Simulation summary

We ran HSE06 hybrid DFT on Pt on Ti's site in rutile TiO2 [P42/mnm] (charge -1, spin 1/2, about D2h symmetry, nucleus: Ti with 6 O at 1.91 to 2.01 Å, 2.95 Å from the atom with the most spin, mean of 2 alike) (remark: hardly checked against measurements for such a metal; much of the isotropic part may be the PAW potential's error; the orbital term is left out, and may be large) and found that its A_iso(⁴⁷Ti) is 1.24 MHz.
We ran PBEsol on HSE06 geometries on the zirconium–titanium complex (Zr_{Hf}–Ti_{Hf}) in monoclinic hafnia (charge -2, spin 1, about C1 symmetry, nucleus: Ti with 7 O at 2.14 to 2.34 Å, part of the defect and with the most spin) (remark: transition-metal guests' couplings missed their lab check; much of the isotropic part may be the PAW potential's error; the orbital term is left out, and may be large) and found that its A_iso(⁴⁷Ti) is 27.8 MHz.